Computed values

With HSE06, we obtain for substitutional Mg on the Ti site (Mg_Ti) in antiferrodistortive SrTiO3 (spin state with total moment 0 μB for defect charge 0 and 1 μB for defect charge -1, metastable form of the defect at charge -1) (remark: one charge is never the lowest (negative U); depends on the cell's size; may include a distortion of the host itself) a mass-weighted displacement ΔQ between the charge states (0/-1) of 5.69 amu^½ Å and a largest displacement of an atom between the charge states (0/-1) of 0.95 Å.